First-principles data

Compound & Symmetry & System & Theory & Ionization energy [eV] \\
\hline
Zn$_{3}$V$_{4}$(PO$_{4}$)$_{6}$(001) surface & P$\bar{1}$, no. 2 & O-terminated, with V, O and P beneath, from the bulk band edges & HSE06 hybrid DFT & 6.84 \\